Simulation summary

formula & symmetry & method & remark & net moment [μB per atom] \\
\hline
fcc neptunium dihydride & - & HSE06 & not the ground state; doubtful: the cells may be in different spin or electronic states, so their differences needn't come from the stated change & 1.14 \\
FeCo₂ & C2/m, No. 12 & PBEsol & - & 2.01 \\
RhCoRu₂Ni₂ & Cm, No. 8 & r2SCAN & - & 0.79 \\
U₄Pd₃PtAu₁₆ & P4̄3m, No. 215 & BEEF-vdW & - & 0.43 \\